Calculated properties

Task: estimate the r2SCAN result for Zr5Sb4 (space group P63/mcm).
Answer: R at λ = 450 nm 41 %, R at λ = 550 nm 44 %, R at λ = 633 nm 53 % and R at λ = 650 nm 54 %

Task: estimate the r2SCAN result for Zr5Ni4P4 (space group I4/m).
Answer: R at λ = 450 nm 42 %, R at λ = 550 nm 46 %, R at λ = 633 nm 50 % and R at λ = 650 nm 50 %

Q: What does r2SCAN give for Hf3AlO (space group Cmcm)?
A: The R at λ = 450 nm is 46 %, the R at λ = 550 nm is 49 %, the R at λ = 633 nm is 47 % and the R at λ = 650 nm is 48 %.

Q: What does r2SCAN give for Sn₄Au₃RhSr₂ (space group P4̄m2)?
A: The R at λ = 450 nm is 45 %, the R at λ = 550 nm is 50 %, the R at λ = 633 nm is 57 % and the R at λ = 650 nm is 60 %.

Q: What does r2SCAN give for Fe2IrSi (space group Immm)?
A: The R at λ = 450 nm is 49 %, the R at λ = 550 nm is 50 %, the R at λ = 633 nm is 53 % and the R at λ = 650 nm is 53 %.

Q: What does r2SCAN give for Ir₂CrMg (space group P4/mmm)?
A: The R at λ = 450 nm is 58 %, the R at λ = 550 nm is 62 %, the R at λ = 633 nm is 62 % and the R at λ = 650 nm is 62 %.

Q: What does r2SCAN give for Al₃Cu₄ (space group R3̄)?
A: The R at λ = 450 nm is 68 %, the R at λ = 550 nm is 66 %, the R at λ = 633 nm is 65 % and the R at λ = 650 nm is 65 %.

Task: estimate the r2SCAN result for Ni₂ScLaSi₄ (space group Amm2).
Answer: R at λ = 450 nm 47 %, R at λ = 550 nm 50 %, R at λ = 633 nm 51 % and R at λ = 650 nm 51 %

Q: What does r2SCAN give for In₇Zn (space group Fm3̄m)?
A: The R at λ = 450 nm is 91 %, the R at λ = 550 nm is 91 %, the R at λ = 633 nm is 90 % and the R at λ = 650 nm is 90 %.

Task: estimate the r2SCAN result for Fe₄VTa (space group F4̄3m).
Answer: R at λ = 450 nm 56 %, R at λ = 550 nm 60 %, R at λ = 633 nm 63 % and R at λ = 650 nm 64 %

Q: What does r2SCAN give for UAs (space group R3̄m)?
A: The R at λ = 450 nm is 35 %, the R at λ = 550 nm is 33 %, the R at λ = 633 nm is 34 % and the R at λ = 650 nm is 34 %.

Q: What does r2SCAN give for Zr3PdPt2In2Al (space group Amm2)?
A: The R at λ = 450 nm is 50 %, the R at λ = 550 nm is 57 %, the R at λ = 633 nm is 58 % and the R at λ = 650 nm is 57 %.

Q: What does r2SCAN give for RhRuBaP₂ (space group I4̄m2)?
A: The R at λ = 450 nm is 38 %, the R at λ = 550 nm is 43 %, the R at λ = 633 nm is 43 % and the R at λ = 650 nm is 42 %.

Task: estimate the r2SCAN result for RhMn₂Si (space group I4̄m2).
Answer: R at λ = 450 nm 51 %, R at λ = 550 nm 53 %, R at λ = 633 nm 54 % and R at λ = 650 nm 54 %

Q: What does r²SCAN+rVV10 give for Sr₄Ba₂Sb₃O₂ (space group I4/mmm)?
A: The R at λ = 450 nm is 29 %, the R at λ = 550 nm is 20 %, the R at λ = 633 nm is 17 % and the R at λ = 650 nm is 16 %.

Q: What does r2SCAN give for Ta4GaSiC2 (space group P-6m2)?
A: The R at λ = 450 nm is 45 %, the R at λ = 550 nm is 51 %, the R at λ = 633 nm is 55 % and the R at λ = 650 nm is 56 %.

Task: estimate the r2SCAN result for ZnNb₃C (space group Cmcm).
Answer: R at λ = 450 nm 51 %, R at λ = 550 nm 52 %, R at λ = 633 nm 53 % and R at λ = 650 nm 54 %

Task: estimate the r²SCAN+rVV10 result for La₄CaSe₅ (space group I4/m).
Answer: R at λ = 450 nm 10 %, R at λ = 550 nm 22 %, R at λ = 633 nm 20 % and R at λ = 650 nm 25 %

Task: estimate the r2SCAN result for Au₂AgPt (space group P4/mmm).
Answer: R at λ = 450 nm 56 %, R at λ = 550 nm 61 %, R at λ = 633 nm 63 % and R at λ = 650 nm 63 %

Task: estimate the r2SCAN result for Sr2IrAu3Sn4 (space group P-4m2).
Answer: R at λ = 450 nm 42 %, R at λ = 550 nm 52 %, R at λ = 633 nm 60 % and R at λ = 650 nm 61 %

Task: estimate the r2SCAN result for Nb4AlB (space group P4/mcc).
Answer: R at λ = 450 nm 56 %, R at λ = 550 nm 59 %, R at λ = 633 nm 59 % and R at λ = 650 nm 60 %

Task: estimate the r2SCAN result for PdCoSc₂ (space group P4/mmm).
Answer: R at λ = 450 nm 46 %, R at λ = 550 nm 38 %, R at λ = 633 nm 44 % and R at λ = 650 nm 46 %

Task: estimate the r2SCAN result for RhZr₄N₂ (space group Cmcm).
Answer: R at λ = 450 nm 40 %, R at λ = 550 nm 49 %, R at λ = 633 nm 55 % and R at λ = 650 nm 57 %

Task: estimate the r2SCAN result for LaHfCuAs3 (space group P21/m).
Answer: R at λ = 450 nm 41 %, R at λ = 550 nm 39 %, R at λ = 633 nm 43 % and R at λ = 650 nm 43 %

Task: estimate the r2SCAN result for PtLaGe (space group P6̄m2).
Answer: R at λ = 450 nm 37 %, R at λ = 550 nm 40 %, R at λ = 633 nm 54 % and R at λ = 650 nm 54 %

Task: estimate the r2SCAN result for CuTa2Te4 (space group Pm).
Answer: R at λ = 450 nm 37 %, R at λ = 550 nm 35 %, R at λ = 633 nm 32 % and R at λ = 650 nm 31 %

Task: estimate the r2SCAN result for Mo₁₄TaHf (space group Cmmm).
Answer: R at λ = 450 nm 59 %, R at λ = 550 nm 59 %, R at λ = 633 nm 60 % and R at λ = 650 nm 61 %

Task: estimate the r2SCAN result for C15 Pt₂La.
Answer: R at λ = 450 nm 53 %, R at λ = 550 nm 53 %, R at λ = 633 nm 60 % and R at λ = 650 nm 61 %

Task: estimate the r2SCAN result for PtRhFeTi (space group I4̄m2).
Answer: R at λ = 450 nm 56 %, R at λ = 550 nm 62 %, R at λ = 633 nm 60 % and R at λ = 650 nm 60 %

Task: estimate the r2SCAN result for Sc₄CaO₆ (space group Cmcm).
Answer: R at λ = 450 nm 2 %, R at λ = 550 nm 34 %, R at λ = 633 nm 72 % and R at λ = 650 nm 74 %

Q: What does r²SCAN+rVV10 give for PtLa₈Se₄S₃ (space group R3̄m)?
A: The R at λ = 450 nm is 17 %, the R at λ = 550 nm is 17 %, the R at λ = 633 nm is 41 % and the R at λ = 650 nm is 44 %.

Q: What does r2SCAN give for SnV₄GeN₂ (space group P6̄m2)?
A: The R at λ = 450 nm is 45 %, the R at λ = 550 nm is 48 %, the R at λ = 633 nm is 52 % and the R at λ = 650 nm is 55 %.